Si: the Si(001) surface with 1 Cl and 2 Ge added, structure 68d152; r2SCAN; energy from the start -1.53 eV
HfO2: monoclinic HfO2 with 1 N and 1 O added, in charge state −1, structure 3fd321; r2SCAN; energy from the start -2.50 eV
SiC: 4H-SiC with 3 O added, structure e896e4; PBEsol; energy from the start -0.14 eV
Al2O3: α-Al2O3 with 1 C, 2 O and 2 H added, and 1 Al removed, in charge state −1, structure 578d73; PBEsol; energy from the start -2.52 eV